Calculated properties

| formula | symmetry | case | functional | result |
|---|---|---|---|---|
| Pb2TiBiSe6 | #148 | -2% biaxial strain parallel to (0001) | r2SCAN | density of states within about 0.2 eV of the Fermi energy 0.464 states/eV per atom; E(ε) − E(0) 3.292 meV/atom; average in-plane normal stress (+ tensile, − compressive) -0.921 GPa |
| Li3Mg | #225 | at the lattice parameters of Li3Tl | WC | density of states within about 0.2 eV of the Fermi energy 0.513 states/eV per atom; mean Fermi speed 7.456 10⁵ m/s; G_Hill 7.30 GPa; Young's modulus (Voigt–Reuss–Hill average) 20.00 GPa; elastic stiffness c11 27.15 GPa; elastic stiffness c12 24.98 GPa |
| Ti3MoCo2Cu2 | #99 | - | OFR2 | density of states within about 0.2 eV of the Fermi energy 0.583 states/eV per atom |
| Ta3Co5 | #65 | under 8 GPa | SG4 | density of states within about 0.2 eV of the Fermi energy 0.892 states/eV per atom |
| CaCu | Pm-3m | on the lattice of CaZn | r2SCAN | density of states within about 0.2 eV of the Fermi energy 0.793 states/eV per atom; mean Fermi speed 5.982 10⁵ m/s; G_Hill 15.71 GPa; Young's modulus (Voigt–Reuss–Hill average) 39.55 GPa; elastic stiffness c11 50.03 GPa; elastic stiffness c12 15.91 GPa |
| NbSiSe | #129 | -1.6% biaxial strain parallel to (001) | rSCAN | density of states within about 0.2 eV of the Fermi energy 0.393 states/eV per atom |
| PoCl2 | #123 | initial structure: P4/mmm | LDA | density of states within about 0.2 eV of the Fermi energy 0.516 states/eV per atom; mean Fermi speed 8.055 10⁵ m/s; elastic stiffness c11 97.80 GPa; elastic stiffness c12 14.81 GPa; elastic stiffness c13 40.17 GPa; elastic stiffness c33 90.53 GPa |
| CdCu | #123 | - | GW (G0W0 from PBE) | density of states within about 0.2 eV of the Fermi energy 0.248 states/eV per atom; mean Fermi speed 14.16 10⁵ m/s |
| Ta4V3 | #191 | - | TPSS | density of states within about 0.2 eV of the Fermi energy 1.051 states/eV per atom |
| YMnPtP2 | #119 | - | r2SCAN | density of states within about 0.2 eV of the Fermi energy 0.446 states/eV per atom |
| ordered Ta0.5Nb0.5W | #47 | -1.5% biaxial strain parallel to (001) | LDA | density of states within about 0.2 eV of the Fermi energy 0.648 states/eV per atom; mean Fermi speed 7.229 10⁵ m/s |
| AlB2-type TaB2 | #191 | - | WC | density of states within about 0.2 eV of the Fermi energy 0.338 states/eV per atom; mean Fermi speed 8.697 10⁵ m/s |